Computed values

r²SCAN run on ZrGe2N4 in R-3m finished: mass per unit volume = 5.38 g/cm³, energy above the convex hull of competing phases = 114 meV per atom, atomization energy per atom = 5.26 eV per atom
r2SCAN+rVV10 run on SnSiF in C2/m finished: cell volume per atom = 21 Å³ per atom